- Sr₃RhPd [P2₁/c, no. 14]: DFT-r2SCAN mean net atomic charge of Sr from Bader analysis 1.20 e, mean net atomic charge of Rh from Bader analysis -1.86 e, mean net atomic charge of Pd from Bader analysis -1.73 e
- Zr5CBi3 [P63/mcm]: DFT-r2SCAN (remark: metallic, and in good metals electrons carry most of the heat) Pugh's ratio B/G 2.18, longitudinal speed of sound 4.21 km s⁻¹, transverse elastic wave velocity vt 2.25 km s⁻¹, average sound velocity 2.51 km s⁻¹, characteristic Debye temperature Θ 270 K, theoretical minimum κL 0.63 W/(m K)
- Ti₅Zn₃ [P4/mmm, no. 123]: DFT-r2SCAN position of the reflectivity dip 390 nm, reflectance at the dip 45 %
- Sr2Mg6Zn [C2/m]: DFT-r2SCAN width of the energy range where the principal components of Re ε differ in sign 0.00 eV, mean imaginary part of the interband dielectric function from 800 to 2500 nm 50
- CaW₂O(PO₄)₂ [Pnma, no. 62]: r2SCAN+U mean atomic volume 12.8 Å³/atom
- BaTiSi3O9 [P-6c2]: r2SCAN with spin–orbit coupling SOC-induced valence-band spin splitting 6 meV, conduction band spin-splitting energy 0.00 meV
- CoNi₅Al₆ [Cmmm, no. 65]: DFT-r2SCAN mean net atomic charge of Co from Bader analysis -1.93 e, mean net atomic charge of Ni from Bader analysis -1.88 e, mean net atomic charge of Al from Bader analysis 1.89 e
- cubic antiperovskite Ba₃AsN: r2SCAN+rVV10 enthalpy of formation -0.98 eV atom⁻¹
- C₄H₆ClLiN₂ [Pca2₁, no. 29]: r2SCAN+rVV10 energy separation between the two highest valence bands 0.00 eV
- Nb₃V₈Au [P3m1, no. 156]: DFT-r2SCAN Nb 4d PDOS at EF (states/eV/Nb atom) 0.84, V 3d PDOS at EF (states/eV/V atom) 0.99, Au 5d PDOS at EF (states/eV/Au atom) 0.29
- C₈H₇IO₂Ru [P1̄, no. 2]: r2SCAN+rVV10 electron effective mass m* 2.40 m₀
- PdRe2O8 [P-3]: DFT-HSE06 calculated minimum vertical gap between the valence and conduction bands 3.67 eV